First-principles data

1. MgCu₄P₂ (space group P4₂/mnm, no. 136): DFT (r2SCAN) ΔHf -0.26 eV atom⁻¹
2. Mg₂Pt₄Si (space group P4/mmm, no. 123): DFT (r2SCAN) ΔHf -0.80 eV atom⁻¹
3. CaLuTl₂ (space group P4/mmm, no. 123): DFT (r2SCAN) ΔHf -0.41 eV atom⁻¹
4. ordered Ta₂W₉As₀.₅P₀.₅ (space group P4mm, no. 99): DFT-PBEsol ΔHf -0.09 eV atom⁻¹
5. HfGe (space group Cmcm, no. 63): DFT (r2SCAN) ΔHf -0.67 eV atom⁻¹
6. Ir₉HgSn₈Te₂ (space group P3̄m1, no. 164): DFT (r2SCAN) ΔHf -0.22 eV atom⁻¹
7. NaZnSnPS (space group R3m, no. 160): r2SCAN+rVV10 ΔHf -0.65 eV atom⁻¹
8. MnNi2ZnN (space group P4/mmm): DFT (r2SCAN) ΔHf -0.25 eV atom⁻¹
9. Cu₃Nb₇O₁₉ (space group R3̄c, no. 167): r2SCAN+U ΔHf -2.59 eV atom⁻¹
10. MnAl30GeO48 (space group P1): DFT (r2SCAN) ΔHf -3.11 eV atom⁻¹
11. Ta₆In₃C₄ (space group P3̄m1, no. 164): DFT (r2SCAN) ΔHf -0.53 eV atom⁻¹
12. kyawthuite (bismuth antimonate): r2SCAN+rVV10 ΔHf -1.58 eV atom⁻¹
13. Zr3N (space group R-3c): DFT (r2SCAN) ΔHf -1.02 eV atom⁻¹
14. LiLa₄Cu₃O₄Se₄ (space group P4̄2m, no. 111): DFT (r2SCAN) ΔHf -2.34 eV atom⁻¹
15. Al₃VO₆ (space group C2, no. 5): r2SCAN+U ΔHf -3.16 eV atom⁻¹
16. BiO2 (space group Pbcn): DFT (r2SCAN) ΔHf -1.10 eV atom⁻¹